DFT results

| Compound | Symmetry | Method | Result |
|---|---|---|---|
| TiCrNiS4 | Imma | r2SCANh | net magnetization 0.29 Bohr magnetons per atom |
| (102)-oriented CuBiOS surface | P4/nmm | r2SCAN | E_surf 0.53 J m-2 |